Calculated properties

| Crystal | Space group | System | Functional | Remark | ρ(300 K) [micro-ohm cm] | expt. |
|---|---|---|---|---|---|---|
| BaLaTi2O5 | P4/mmm | - | DFT-PBEsol | - | 34.1 | - |
| Ba2Sc2P2O | I4/mmm | - | DFT-PBEsol | - | 64.3 | - |
| Mg2ZrTi | P4mm | - | DFT-r2SCAN | - | 25.3 | - |
| TiAl2 | Pmmn | - | DFT-PBEsol | - | 29.0 | - |
| TaTiW3 | I4mm | - | DFT-PBEsol | - | 10.8 | - |
| BaCdAu2Ga | I-4m2 | - | DFT-PBEsol | - | 32.5 | - |
| V2In | I4/mmm | -1.5% uniaxial strain along [001] | DFT-PBEsol | - | 16.2 | - |
| LiGaTe2 | R-3m | - | DFT-r2SCAN | - | 307.4 | - |
| ZrMoIr6 | P4/mmm | - | DFT-PBEsol | - | 9.5 | - |
| CaCu2Sn | R-3m | - | DFT-r2SCAN | - | 20.9 | - |
| Hf2CP | P63/mmc | - | DFT-r2SCAN | - | 26.1 | - |
| Hf2ZnNi3Al2 | P-4m2 | - | DFT-PBEsol | - | 43.0 | - |
| fluorite-type CoSi2 | - | uniaxial [111] strain of -2% | DFT-r2SCAN | - | 8.9 | unstrained CoSi2 (Fm-3m): resistivity = 15 μΩ cm (single crystal, 298 K, high residual resistivity from defects) |
| Zr2CO | R3m | - | DFT-r2SCAN | doubtful | 40.9 | - |
| TaNb5 | Cmmm | - | DFT-PBEsol | - | 19.0 | - |
| WMoRh2 | Pmm2 | - | DFT-PBEsol | - | 11.1 | - |